Computed values

Q: What does LAK on r2SCAN geometries give for a Zn atom (bonded to 4 O; 3.11 Å from the defect) at an O vacancy holding one H (charge +1; as H on metal; the missing O was bonded to 1 In, 1 Ga and 2 Zn; nearest metals Zn at 2.1 Å, Ga at 2.1 Å, In at 2.1 Å, Zn at 2.3 Å and Zn at 3.3 Å) in InGaZnO₄ in the amorphous phase (remark: such values missed their lab check; a learned potential made the glass)?
A: The C_Q(⁶⁷Zn) is -14.4 MHz.

Task: estimate the r2SCAN+rVV10 result for the reaction C5H15N2Si* + H* → CH4 + C4H12N2Si* at a full inhibitor layer of tris(dimethylamino)(methyl)silane (bound by SiMe(NMe2)3 + H* → SiC5H15N2* + C2H7N; 1.4 per nm²) on non-crystalline SiO₂ with 4.1 surface OH groups per square nanometer (1.45 nm² cell) (remark: this method missed its lab check on layers' densities and losses; one patch of a glass that a learned potential made; the saddle may be that of another motion; the slab has a lower form).
Answer: activation energy E_a 2.74 eV